Relaxed structures from a DFT study of these cases:
- a 2-atom Nb cluster on bare WC(0001), ending in W
- a single Nb adatom on bare WC(0001), ending in W
- a 3-atom Nb cluster on bare WC(0001), ending in W
- a 4-atom Nb cluster on bare WC(0001), ending in W

They can include metastable forms and reference structures, such as a clean host or a free molecule. Learned potentials proposed many of the starting structures, and made any amorphous part.

A slab (C36NbW48), relaxed in r2SCAN+rVV10 with the first 36 atoms held:
85
Lattice="10.0706 0 0 -5.0353 8.7213 0 0 0 27" pbc="T T F"
W 0 0 2
W 5.035 0 2
W 2.518 1.454 2
W 7.553 1.454 2
W 0 2.907 2
W 5.035 2.907 2
W -2.518 4.361 2
W 2.518 4.361 2
W 0 5.814 2
W 5.035 5.814 2
W -2.518 7.268 2
W 2.518 7.268 2
C 1.678 0 3.416
C 6.714 0 3.416
C -0.839 1.454 3.416
C 4.196 1.454 3.416
C 1.678 2.907 3.416
C 6.714 2.907 3.416
C -0.839 4.361 3.416
C 4.196 4.361 3.416
C -3.357 5.814 3.416
C 1.678 5.814 3.416
C -0.839 7.268 3.416
C 4.196 7.268 3.416
W 0 0 4.833
W 5.035 0 4.833
W 2.518 1.454 4.833
W 7.553 1.454 4.833
W 0 2.907 4.833
W 5.035 2.907 4.833
W -2.518 4.361 4.833
W 2.518 4.361 4.833
W 0 5.814 4.833
W 5.035 5.814 4.833
W -2.518 7.268 4.833
W 2.518 7.268 4.833
C 1.679 0 6.253
C -0.838 1.453 6.251
C 4.195 1.453 6.251
C 1.68 2.907 6.252
C 6.714 2.907 6.256
C -0.838 4.361 6.25
C 4.195 4.361 6.251
C -3.357 5.815 6.251
C 1.679 5.814 6.253
C -0.84 7.267 6.252
C 4.196 7.269 6.252
C 1.678 8.72 6.25
W 0.001 0.002 7.668
W 2.518 1.452 7.668
W 7.553 1.452 7.669
W 0.007 2.907 7.67
W 5.034 2.907 7.669
W -2.517 4.362 7.669
W 2.518 4.362 7.668
W 0 5.813 7.668
W 5.032 5.821 7.67
W -2.519 7.268 7.668
W 2.516 7.268 7.668
W -0.004 8.715 7.67
C 1.678 0 9.099
C 4.191 1.43 9.092
C -0.816 1.462 9.092
C 1.675 2.907 9.112
C 6.713 2.907 9.11
C -0.817 4.353 9.092
C 4.191 4.385 9.092
C 1.678 5.814 9.099
C 6.695 5.83 9.092
C -0.838 7.271 9.112
C 4.198 7.265 9.112
C 1.66 8.706 9.092
W 5.042 0.013 10.469
W 2.504 1.45 10.458
W 7.568 1.428 10.472
W -0.014 2.907 10.469
W 5.006 2.907 10.472
W -2.503 4.386 10.472
W 2.504 4.365 10.458
W 0.01 5.825 10.458
W 5.043 5.802 10.469
W -2.514 7.282 10.458
W 2.521 7.254 10.458
W -5.025 8.711 10.458
Nb 6.715 2.905 12.444

A slab (C36NbW48), relaxed in RPBE with the first 36 atoms held:
85
Lattice="10.0706 0 0 -5.0353 8.7213 0 0 0 27" pbc="T T F"
W 0 0 2
W 5.035 0 2
W 2.518 1.454 2
W 7.553 1.454 2
W 0 2.907 2
W 5.035 2.907 2
W -2.518 4.361 2
W 2.518 4.361 2
W 0 5.814 2
W 5.035 5.814 2
W -2.518 7.268 2
W 2.518 7.268 2
C 1.678 0 3.416
C 6.714 0 3.416
C -0.839 1.454 3.416
C 4.196 1.454 3.416
C 1.678 2.907 3.416
C 6.714 2.907 3.416
C -0.839 4.361 3.416
C 4.196 4.361 3.416
C -3.357 5.814 3.416
C 1.678 5.814 3.416
C -0.839 7.268 3.416
C 4.196 7.268 3.416
W 0 0 4.833
W 5.035 0 4.833
W 2.518 1.454 4.833
W 7.553 1.454 4.833
W 0 2.907 4.833
W 5.035 2.907 4.833
W -2.518 4.361 4.833
W 2.518 4.361 4.833
W 0 5.814 4.833
W 5.035 5.814 4.833
W -2.518 7.268 4.833
W 2.518 7.268 4.833
C 1.678 0 6.272
C 6.714 -0.001 6.269
C -0.839 1.453 6.269
C 4.195 1.453 6.27
C 1.679 2.907 6.271
C 6.714 2.907 6.275
C -0.839 4.361 6.269
C 4.195 4.361 6.27
C -3.357 5.815 6.269
C 1.679 5.814 6.272
C -0.84 7.267 6.271
C 4.196 7.269 6.271
W 0 0.001 7.702
W 2.518 1.453 7.702
W 7.554 1.452 7.705
W 0.006 2.907 7.705
W 5.034 2.907 7.705
W -2.517 4.362 7.705
W 2.518 4.362 7.702
W 0 5.813 7.702
W 5.032 5.82 7.705
W -2.519 7.268 7.702
W 2.516 7.268 7.702
W -0.003 8.716 7.705
C 4.191 1.432 9.145
C -0.818 1.461 9.145
C -0.818 4.354 9.145
C 4.191 4.383 9.145
C 6.697 5.829 9.145
C 1.662 8.707 9.145
C 1.678 0 9.152
C 1.675 2.907 9.165
C 6.714 2.907 9.165
C 1.678 5.814 9.152
C -0.838 7.271 9.165
C 4.198 7.265 9.165
W 5.042 0.012 10.535
W 2.504 1.45 10.525
W 7.567 1.43 10.544
W -0.014 2.907 10.535
W 5.008 2.907 10.544
W -2.504 4.385 10.544
W 2.504 4.365 10.525
W 0.01 5.824 10.525
W 5.042 5.802 10.535
W -2.514 7.282 10.525
W 2.521 7.254 10.525
W -5.025 8.712 10.525
Nb 6.714 2.906 12.54

A slab (C36NbW48), relaxed in PBEsol with the first 36 atoms held:
85
Lattice="10.0706 0 0 -5.0353 8.7213 0 0 0 27" pbc="T T F"
W 0 0 2
W 5.035 0 2
W 2.518 1.454 2
W 7.553 1.454 2
W 0 2.907 2
W 5.035 2.907 2
W -2.518 4.361 2
W 2.518 4.361 2
W 0 5.814 2
W 5.035 5.814 2
W -2.518 7.268 2
W 2.518 7.268 2
C 1.678 0 3.416
C 6.714 0 3.416
C -0.839 1.454 3.416
C 4.196 1.454 3.416
C 1.678 2.907 3.416
C 6.714 2.907 3.416
C -0.839 4.361 3.416
C 4.196 4.361 3.416
C -3.357 5.814 3.416
C 1.678 5.814 3.416
C -0.839 7.268 3.416
C 4.196 7.268 3.416
W 0 0 4.833
W 5.035 0 4.833
W 2.518 1.454 4.833
W 7.553 1.454 4.833
W 0 2.907 4.833
W 5.035 2.907 4.833
W -2.518 4.361 4.833
W 2.518 4.361 4.833
W 0 5.814 4.833
W 5.035 5.814 4.833
W -2.518 7.268 4.833
W 2.518 7.268 4.833
C 1.678 0 6.248
C -0.838 1.453 6.245
C 4.195 1.453 6.245
C 1.68 2.907 6.246
C -0.838 4.361 6.245
C 4.195 4.362 6.245
C -3.357 5.816 6.245
C 1.679 5.814 6.248
C -0.84 7.267 6.246
C 4.196 7.269 6.246
C 1.678 8.72 6.245
C 6.714 2.907 6.251
W 0 0.001 7.659
W 2.518 1.453 7.659
W 7.554 1.452 7.659
W 0.007 2.907 7.662
W 5.034 2.907 7.659
W -2.517 4.362 7.659
W 2.518 4.362 7.659
W 0 5.813 7.659
W 5.032 5.82 7.662
W -2.519 7.268 7.659
W 2.516 7.268 7.659
W -0.003 8.716 7.662
C 1.678 0 9.086
C 4.191 1.431 9.08
C -0.817 1.461 9.08
C 1.674 2.907 9.101
C 6.714 2.907 9.098
C -0.817 4.354 9.08
C 4.191 4.384 9.08
C 1.678 5.814 9.086
C 6.696 5.83 9.08
C -0.837 7.272 9.101
C 4.198 7.264 9.101
C 1.661 8.706 9.08
W 5.043 0.014 10.449
W 2.504 1.449 10.438
W -0.016 2.907 10.449
W 2.504 4.366 10.438
W 0.011 5.824 10.438
W 5.043 5.801 10.449
W -2.515 7.283 10.438
W 2.52 7.253 10.438
W -5.024 8.712 10.438
W 7.568 1.428 10.453
W 5.005 2.907 10.453
W -2.503 4.387 10.453
Nb 6.714 2.906 12.403

A slab (C36Nb2W48), relaxed in r2SCAN+rVV10 with the first 36 atoms held:
86
Lattice="10.0706 0 0 -5.0353 8.7213 0 0 0 27" pbc="T T F"
W 0 0 2
W 5.035 0 2
W 2.518 1.454 2
W 7.553 1.454 2
W 0 2.907 2
W 5.035 2.907 2
W -2.518 4.361 2
W 2.518 4.361 2
W 0 5.814 2
W 5.035 5.814 2
W -2.518 7.268 2
W 2.518 7.268 2
C 1.678 0 3.416
C 6.714 0 3.416
C -0.839 1.454 3.416
C 4.196 1.454 3.416
C 1.678 2.907 3.416
C 6.714 2.907 3.416
C -0.839 4.361 3.416
C 4.196 4.361 3.416
C -3.357 5.814 3.416
C 1.678 5.814 3.416
C -0.839 7.268 3.416
C 4.196 7.268 3.416
W 0 0 4.833
W 5.035 0 4.833
W 2.518 1.454 4.833
W 7.553 1.454 4.833
W 0 2.907 4.833
W 5.035 2.907 4.833
W -2.518 4.361 4.833
W 2.518 4.361 4.833
W 0 5.814 4.833
W 5.035 5.814 4.833
W -2.518 7.268 4.833
W 2.518 7.268 4.833
C -0.839 1.454 6.255
C 4.197 1.451 6.252
C 1.678 2.908 6.251
C 6.715 2.908 6.253
C -0.84 4.362 6.253
C 4.196 4.359 6.25
C -3.356 5.813 6.254
C 1.678 5.817 6.253
C -0.839 7.268 6.255
C 4.194 7.269 6.257
C -3.357 8.72 6.258
C 1.679 8.72 6.255
W -0.001 0.001 7.671
W 2.519 1.454 7.664
W 7.552 1.455 7.668
W -0.004 2.912 7.667
W 5.036 2.903 7.661
W -2.518 4.362 7.668
W 2.514 4.361 7.661
W 0 5.818 7.669
W 5.031 5.809 7.665
W -2.514 7.266 7.674
W 2.519 7.27 7.674
W 0.005 8.72 7.673
C 4.214 1.448 9.093
C -0.851 1.479 9.094
C 1.668 2.93 9.09
C 6.715 2.904 9.102
C 4.185 4.336 9.076
C -0.841 4.361 9.108
C 1.676 5.82 9.102
C 6.706 5.799 9.095
C -0.829 7.272 9.106
C 4.197 7.272 9.121
C -3.342 8.718 9.111
C 1.678 8.719 9.117
W 5.047 2.905 10.448
W 0.005 0.039 10.49
W 5.033 0.012 10.473
W 2.519 1.493 10.461
W 7.551 1.455 10.461
W 0.007 2.927 10.462
W 7.556 4.345 10.46
W 2.523 4.38 10.451
W 0.007 5.808 10.459
W 5.023 5.779 10.461
W -2.508 7.247 10.503
W 2.504 7.266 10.478
Nb 2.093 0.086 12.612
Nb 5.409 7.238 12.611

A slab (C36Nb2W48), relaxed in RPBE with the first 36 atoms held:
86
Lattice="10.0706 0 0 -5.0353 8.7213 0 0 0 27" pbc="T T F"
W 0 0 2
W 5.035 0 2
W 2.518 1.454 2
W 7.553 1.454 2
W 0 2.907 2
W 5.035 2.907 2
W -2.518 4.361 2
W 2.518 4.361 2
W 0 5.814 2
W 5.035 5.814 2
W -2.518 7.268 2
W 2.518 7.268 2
C 1.678 0 3.416
C 6.714 0 3.416
C -0.839 1.454 3.416
C 4.196 1.454 3.416
C 1.678 2.907 3.416
C 6.714 2.907 3.416
C -0.839 4.361 3.416
C 4.196 4.361 3.416
C -3.357 5.814 3.416
C 1.678 5.814 3.416
C -0.839 7.268 3.416
C 4.196 7.268 3.416
W 0 0 4.833
W 5.035 0 4.833
W 2.518 1.454 4.833
W 7.553 1.454 4.833
W 0 2.907 4.833
W 5.035 2.907 4.833
W -2.518 4.361 4.833
W 2.518 4.361 4.833
W 0 5.814 4.833
W 5.035 5.814 4.833
W -2.518 7.268 4.833
W 2.518 7.268 4.833
C -0.839 1.453 6.274
C 4.196 1.451 6.27
C 1.678 2.908 6.27
C 6.715 2.907 6.271
C -0.839 4.361 6.271
C 4.196 4.36 6.268
C -3.355 5.813 6.272
C 1.678 5.817 6.272
C -0.839 7.268 6.273
C 4.194 7.27 6.275
C -3.357 8.72 6.276
C 1.679 8.72 6.273
W -0.001 0.001 7.708
W 2.519 1.454 7.7
W 7.553 1.454 7.703
W -0.003 2.911 7.702
W 5.036 2.903 7.696
W -2.518 4.362 7.703
W 2.514 4.362 7.696
W 0 5.818 7.704
W 5.032 5.811 7.7
W -2.515 7.266 7.71
W 2.519 7.271 7.709
W 0.004 8.72 7.708
C 4.211 1.448 9.144
C -0.849 1.475 9.147
C 1.67 2.928 9.142
C 4.186 4.339 9.127
C 6.707 5.802 9.146
C 6.715 2.904 9.153
C -0.841 4.361 9.159
C 1.676 5.82 9.153
C -0.835 7.272 9.16
C 4.199 7.272 9.174
C -3.342 8.718 9.167
C 1.677 8.719 9.169
W 5.032 0.011 10.54
W 2.519 1.491 10.532
W 7.552 1.455 10.527
W 0.007 2.927 10.528
W 5.046 2.905 10.512
W 7.557 4.346 10.525
W 2.522 4.38 10.515
W 0.006 5.811 10.525
W 5.027 5.779 10.53
W 2.503 7.266 10.545
W 0.005 0.038 10.565
W -2.514 7.248 10.579
Nb 2.078 0.101 12.725
Nb 5.386 7.241 12.725

A slab (C36Nb2W48), relaxed in PBEsol with the first 36 atoms held:
86
Lattice="10.0706 0 0 -5.0353 8.7213 0 0 0 27" pbc="T T F"
W 0 0 2
W 5.035 0 2
W 2.518 1.454 2
W 7.553 1.454 2
W 0 2.907 2
W 5.035 2.907 2
W -2.518 4.361 2
W 2.518 4.361 2
W 0 5.814 2
W 5.035 5.814 2
W -2.518 7.268 2
W 2.518 7.268 2
C 1.678 0 3.416
C 6.714 0 3.416
C -0.839 1.454 3.416
C 4.196 1.454 3.416
C 1.678 2.907 3.416
C 6.714 2.907 3.416
C -0.839 4.361 3.416
C 4.196 4.361 3.416
C -3.357 5.814 3.416
C 1.678 5.814 3.416
C -0.839 7.268 3.416
C 4.196 7.268 3.416
W 0 0 4.833
W 5.035 0 4.833
W 2.518 1.454 4.833
W 7.553 1.454 4.833
W 0 2.907 4.833
W 5.035 2.907 4.833
W -2.518 4.361 4.833
W 2.518 4.361 4.833
W 0 5.814 4.833
W 5.035 5.814 4.833
W -2.518 7.268 4.833
W 2.518 7.268 4.833
C -0.839 1.454 6.249
C 4.197 1.451 6.246
C 1.678 2.908 6.245
C 6.715 2.907 6.247
C -0.839 4.362 6.247
C 4.196 4.359 6.244
C -3.355 5.813 6.248
C 1.678 5.817 6.248
C -0.839 7.268 6.249
C 1.679 8.72 6.249
C 4.194 7.269 6.251
C -3.357 8.72 6.252
W -0.001 0.001 7.662
W 2.519 1.455 7.655
W 7.552 1.454 7.659
W -0.003 2.911 7.658
W 5.036 2.903 7.653
W -2.518 4.362 7.66
W 2.514 4.362 7.653
W 0 5.818 7.66
W 5.032 5.809 7.656
W -2.514 7.265 7.665
W 2.518 7.271 7.666
W 0.004 8.72 7.665
C 4.212 1.448 9.079
C -0.852 1.48 9.081
C 1.669 2.93 9.078
C 6.715 2.904 9.088
C 4.186 4.337 9.064
C -0.841 4.361 9.094
C 1.676 5.82 9.089
C 6.706 5.8 9.081
C -0.833 7.272 9.095
C 4.198 7.272 9.107
C -3.34 8.718 9.096
C 1.677 8.719 9.105
W 2.518 1.49 10.444
W 7.55 1.455 10.44
W 0.008 2.927 10.443
W 5.047 2.904 10.427
W 7.556 4.346 10.438
W 2.523 4.381 10.43
W 0.007 5.809 10.438
W 5.025 5.779 10.442
W 0.007 0.041 10.467
W 5.031 0.01 10.454
W -2.514 7.247 10.485
W 2.506 7.265 10.459
Nb 2.057 0.095 12.583
Nb 5.399 7.256 12.581

A slab (C36Nb3W48), relaxed in r2SCAN+rVV10 with the first 36 atoms held:
87
Lattice="10.0706 0 0 -5.0353 8.7213 0 0 0 27" pbc="T T F"
W 0 0 2
W 5.035 0 2
W 2.518 1.454 2
W 7.553 1.454 2
W 0 2.907 2
W 5.035 2.907 2
W -2.518 4.361 2
W 2.518 4.361 2
W 0 5.814 2
W 5.035 5.814 2
W -2.518 7.268 2
W 2.518 7.268 2
C 1.678 0 3.416
C 6.714 0 3.416
C -0.839 1.454 3.416
C 4.196 1.454 3.416
C 1.678 2.907 3.416
C 6.714 2.907 3.416
C -0.839 4.361 3.416
C 4.196 4.361 3.416
C -3.357 5.814 3.416
C 1.678 5.814 3.416
C -0.839 7.268 3.416
C 4.196 7.268 3.416
W 0 0 4.833
W 5.035 0 4.833
W 2.518 1.454 4.833
W 7.553 1.454 4.833
W 0 2.907 4.833
W 5.035 2.907 4.833
W -2.518 4.361 4.833
W 2.518 4.361 4.833
W 0 5.814 4.833
W 5.035 5.814 4.833
W -2.518 7.268 4.833
W 2.518 7.268 4.833
C -0.84 7.268 6.25
C 1.681 0.001 6.251
C 6.713 0.003 6.253
C -0.84 1.454 6.251
C 4.198 1.456 6.253
C 1.679 2.908 6.252
C 6.711 2.908 6.254
C -0.841 4.359 6.251
C 4.194 4.361 6.254
C 1.679 5.812 6.256
C 6.712 5.814 6.252
C 4.198 7.266 6.252
W 5.032 0.005 7.668
W 2.524 1.457 7.666
W 7.55 1.459 7.67
W -0.002 2.899 7.669
W 5.032 2.912 7.676
W 2.517 4.363 7.676
W 7.549 4.357 7.667
W -0.001 5.809 7.664
W 5.036 5.814 7.672
W -2.513 7.266 7.663
W 2.518 7.268 7.66
W -5.028 8.72 7.664
C 1.71 0 9.078
C 6.693 0.03 9.096
C -0.828 1.454 9.099
C 4.203 1.458 9.108
C 1.675 2.904 9.099
C 6.702 2.908 9.102
C -0.848 4.337 9.085
C 4.2 4.369 9.117
C 1.676 5.807 9.107
C 6.707 5.809 9.107
C -0.846 7.261 9.087
C 4.215 7.261 9.091
W 0.05 0.013 10.459
W 2.521 1.458 10.452
W 7.563 1.472 10.519
W 0.019 2.919 10.457
W 5.024 2.913 10.476
W 2.5 4.362 10.505
W 7.534 4.36 10.454
W -0.055 5.789 10.467
W 5.035 5.809 10.472
W -2.532 7.261 10.454
W 2.522 7.309 10.471
W -0.012 8.693 10.501
Nb 1.57 6.268 12.524
Nb 6.426 0.479 12.687
Nb 3.641 8.427 12.668

A slab (C36Nb3W48), relaxed in r2SCAN+rVV10 with the first 36 atoms held:
87
Lattice="10.0706 0 0 -5.0353 8.7213 0 0 0 27" pbc="T T F"
W 0 0 2
W 5.035 0 2
W 2.518 1.454 2
W 7.553 1.454 2
W 0 2.907 2
W 5.035 2.907 2
W -2.518 4.361 2
W 2.518 4.361 2
W 0 5.814 2
W 5.035 5.814 2
W -2.518 7.268 2
W 2.518 7.268 2
C 1.678 0 3.416
C 6.714 0 3.416
C -0.839 1.454 3.416
C 4.196 1.454 3.416
C 1.678 2.907 3.416
C 6.714 2.907 3.416
C -0.839 4.361 3.416
C 4.196 4.361 3.416
C -3.357 5.814 3.416
C 1.678 5.814 3.416
C -0.839 7.268 3.416
C 4.196 7.268 3.416
W 0 0 4.833
W 5.035 0 4.833
W 2.518 1.454 4.833
W 7.553 1.454 4.833
W 0 2.907 4.833
W 5.035 2.907 4.833
W -2.518 4.361 4.833
W 2.518 4.361 4.833
W 0 5.814 4.833
W 5.035 5.814 4.833
W -2.518 7.268 4.833
W 2.518 7.268 4.833
C 1.678 5.814 6.25
C 1.677 0 6.254
C 6.712 0.002 6.25
C -0.838 1.454 6.252
C 4.194 1.454 6.254
C 1.68 2.905 6.252
C 6.713 2.906 6.251
C -0.837 4.359 6.251
C 4.195 4.358 6.253
C -3.355 5.816 6.252
C -0.84 7.268 6.252
C 4.196 7.271 6.256
W 5.031 0.004 7.667
W 2.514 1.449 7.676
W 7.551 1.462 7.669
W 0.006 2.904 7.666
W 5.033 2.902 7.671
W -2.511 4.362 7.664
W 2.514 4.356 7.669
W 0.004 5.816 7.663
W 5.036 5.815 7.66
W -2.517 7.269 7.672
W 2.516 7.273 7.665
W 5.035 8.72 7.676
C 6.704 0.024 9.085
C 4.185 1.453 9.102
C 9.227 1.458 9.099
C 1.685 2.903 9.109
C 6.725 2.906 9.098
C 4.175 4.33 9.096
C -0.808 4.36 9.079
C -3.338 5.821 9.091
C 1.67 5.821 9.087
C -0.845 7.274 9.107
C 4.193 7.275 9.107
C -3.353 8.713 9.117
W 5.016 0 10.454
W 2.507 1.449 10.476
W 7.573 1.44 10.457
W 0.003 2.902 10.453
W 5.047 2.89 10.518
W -2.469 4.348 10.459
W 2.505 4.389 10.501
W -0.014 5.821 10.453
W 5.039 5.774 10.469
W -2.518 7.274 10.472
W 2.462 7.294 10.467
W 5.018 8.72 10.506
Nb 4.1 6.82 12.523
Nb 3.91 3.888 12.686
Nb 6.16 4.655 12.668

A slab (C36Nb3W48), relaxed in RPBE with the first 36 atoms held:
87
Lattice="10.0706 0 0 -5.0353 8.7213 0 0 0 27" pbc="T T F"
W 0 0 2
W 5.035 0 2
W 2.518 1.454 2
W 7.553 1.454 2
W 0 2.907 2
W 5.035 2.907 2
W -2.518 4.361 2
W 2.518 4.361 2
W 0 5.814 2
W 5.035 5.814 2
W -2.518 7.268 2
W 2.518 7.268 2
C 1.678 0 3.416
C 6.714 0 3.416
C -0.839 1.454 3.416
C 4.196 1.454 3.416
C 1.678 2.907 3.416
C 6.714 2.907 3.416
C -0.839 4.361 3.416
C 4.196 4.361 3.416
C -3.357 5.814 3.416
C 1.678 5.814 3.416
C -0.839 7.268 3.416
C 4.196 7.268 3.416
W 0 0 4.833
W 5.035 0 4.833
W 2.518 1.454 4.833
W 7.553 1.454 4.833
W 0 2.907 4.833
W 5.035 2.907 4.833
W -2.518 4.361 4.833
W 2.518 4.361 4.833
W 0 5.814 4.833
W 5.035 5.814 4.833
W -2.518 7.268 4.833
W 2.518 7.268 4.833
C 1.677 0 6.273
C 6.712 0.001 6.269
C -0.838 1.453 6.271
C 4.194 1.454 6.273
C 1.68 2.905 6.271
C 6.713 2.906 6.27
C -0.838 4.359 6.27
C 4.196 4.359 6.272
C -3.355 5.816 6.271
C 1.678 5.814 6.268
C -0.841 7.269 6.27
C 4.197 7.27 6.275
W 5.032 0.004 7.702
W 2.515 1.45 7.711
W 7.551 1.46 7.703
W 0.005 2.904 7.701
W 5.033 2.903 7.706
W -2.512 4.362 7.699
W 2.514 4.356 7.703
W 0.004 5.816 7.698
W 5.036 5.814 7.695
W -2.517 7.269 7.706
W 2.516 7.272 7.7
W -5.035 8.72 7.711
C 6.706 0.02 9.139
C 4.177 4.331 9.149
C -0.812 4.361 9.132
C -3.339 5.82 9.143
C 1.671 5.82 9.139
C -0.841 1.456 9.152
C 4.187 1.457 9.157
C 1.685 2.906 9.161
C 6.723 2.905 9.151
C -0.845 7.274 9.158
C 4.194 7.271 9.162
C -3.354 8.715 9.169
W 5.018 0.001 10.52
W 2.508 1.45 10.543
W 7.57 1.44 10.523
W 0.002 2.904 10.518
W -2.474 4.348 10.528
W -0.014 5.821 10.519
W 5.04 5.774 10.537
W -2.518 7.274 10.538
W 2.468 7.292 10.539
W 10.056 -0.001 10.575
W 5.05 2.893 10.592
W 2.502 4.389 10.568
Nb 4.104 6.807 12.629
Nb 3.897 3.891 12.803
Nb 6.16 4.668 12.791

A slab (C36Nb3W48), relaxed in PBEsol with the first 36 atoms held:
87
Lattice="10.0706 0 0 -5.0353 8.7213 0 0 0 27" pbc="T T F"
W 0 0 2
W 5.035 0 2
W 2.518 1.454 2
W 7.553 1.454 2
W 0 2.907 2
W 5.035 2.907 2
W -2.518 4.361 2
W 2.518 4.361 2
W 0 5.814 2
W 5.035 5.814 2
W -2.518 7.268 2
W 2.518 7.268 2
C 1.678 0 3.416
C 6.714 0 3.416
C -0.839 1.454 3.416
C 4.196 1.454 3.416
C 1.678 2.907 3.416
C 6.714 2.907 3.416
C -0.839 4.361 3.416
C 4.196 4.361 3.416
C -3.357 5.814 3.416
C 1.678 5.814 3.416
C -0.839 7.268 3.416
C 4.196 7.268 3.416
W 0 0 4.833
W 5.035 0 4.833
W 2.518 1.454 4.833
W 7.553 1.454 4.833
W 0 2.907 4.833
W 5.035 2.907 4.833
W -2.518 4.361 4.833
W 2.518 4.361 4.833
W 0 5.814 4.833
W 5.035 5.814 4.833
W -2.518 7.268 4.833
W 2.518 7.268 4.833
C 1.677 0 6.248
C 6.712 0.002 6.245
C -0.838 1.454 6.247
C 4.193 1.453 6.248
C 1.68 2.905 6.247
C 6.713 2.906 6.245
C -0.837 4.359 6.245
C 4.195 4.358 6.247
C -3.354 5.816 6.246
C 1.678 5.814 6.244
C -0.84 7.269 6.246
C 4.196 7.271 6.25
W 5.036 5.814 7.647
W 5.031 0.004 7.66
W 2.514 1.449 7.669
W 7.551 1.461 7.66
W 0.006 2.903 7.658
W 5.032 2.901 7.661
W -2.511 4.362 7.655
W 2.513 4.355 7.658
W 0.004 5.816 7.655
W -2.517 7.27 7.664
W 2.516 7.273 7.655
W -5.035 8.72 7.667
C 6.705 0.023 9.074
C -0.842 1.456 9.088
C 4.185 1.455 9.092
C 1.687 2.904 9.098
C 6.725 2.905 9.086
C 4.174 4.326 9.076
C -0.809 4.36 9.067
C -3.336 5.822 9.075
C 1.67 5.821 9.074
C -0.846 7.274 9.094
C 4.193 7.274 9.089
C -3.353 8.715 9.106
W 5.017 0.001 10.434
W 7.572 1.439 10.438
W 0.002 2.902 10.432
W -2.473 4.351 10.441
W -0.015 5.822 10.435
W 5.039 5.769 10.437
W 2.509 1.45 10.46
W 5.049 2.896 10.5
W 2.506 4.391 10.48
W -2.519 7.272 10.455
W 2.468 7.291 10.45
W 5.018 8.715 10.488
Nb 4.108 6.811 12.484
Nb 6.152 4.688 12.634
Nb 3.912 3.923 12.653

A slab (C36Nb4W48), relaxed in r2SCAN+rVV10 with the first 36 atoms held:
88
Lattice="10.0706 0 0 -5.0353 8.7213 0 0 0 27" pbc="T T F"
W 0 0 2
W 5.035 0 2
W 2.518 1.454 2
W 7.553 1.454 2
W 0 2.907 2
W 5.035 2.907 2
W -2.518 4.361 2
W 2.518 4.361 2
W 0 5.814 2
W 5.035 5.814 2
W -2.518 7.268 2
W 2.518 7.268 2
C 1.678 0 3.416
C 6.714 0 3.416
C -0.839 1.454 3.416
C 4.196 1.454 3.416
C 1.678 2.907 3.416
C 6.714 2.907 3.416
C -0.839 4.361 3.416
C 4.196 4.361 3.416
C -3.357 5.814 3.416
C 1.678 5.814 3.416
C -0.839 7.268 3.416
C 4.196 7.268 3.416
W 0 0 4.833
W 5.035 0 4.833
W 2.518 1.454 4.833
W 7.553 1.454 4.833
W 0 2.907 4.833
W 5.035 2.907 4.833
W -2.518 4.361 4.833
W 2.518 4.361 4.833
W 0 5.814 4.833
W 5.035 5.814 4.833
W -2.518 7.268 4.833
W 2.518 7.268 4.833
C 4.197 1.456 6.25
C 1.682 2.909 6.247
C -0.841 4.36 6.247
C 1.679 5.815 6.25
C -0.843 7.267 6.246
C 1.678 0.002 6.252
C 6.715 -0.001 6.252
C -0.839 1.452 6.252
C 6.713 2.908 6.254
C 4.199 4.364 6.253
C 6.709 5.813 6.252
C 4.195 7.267 6.256
W 0.001 0.002 7.672
W 2.527 1.453 7.666
W 7.554 1.455 7.675
W 0.005 2.906 7.659
W 5.035 2.913 7.675
W 2.522 4.362 7.664
W 7.545 4.364 7.671
W -0.004 5.807 7.659
W 5.03 5.82 7.682
W -2.522 7.263 7.664
W 2.516 7.268 7.676
W 0 8.717 7.662
C 1.705 0.002 9.087
C 6.71 0.003 9.101
C 4.195 1.447 9.087
C -0.829 1.459 9.09
C 1.709 2.907 9.082
C 6.697 2.918 9.113
C -0.834 4.361 9.07
C 4.201 4.37 9.105
C 1.668 5.8 9.08
C 6.698 5.81 9.111
C -0.857 7.238 9.071
C 4.189 7.275 9.133
W 0.049 2.942 10.449
W -0.004 5.827 10.445
W -2.53 7.276 10.447
W -0.04 8.694 10.441
W 0.032 0.028 10.507
W 2.515 1.467 10.457
W 7.551 1.476 10.511
W 5.011 2.89 10.525
W -2.485 4.36 10.499
W 2.523 4.386 10.452
W 5.032 5.821 10.493
W 2.488 7.254 10.512
Nb 6.151 0.928 12.64
Nb -0.94 1.91 12.681
Nb 6.529 3.365 12.653
Nb 3.681 8.22 12.657
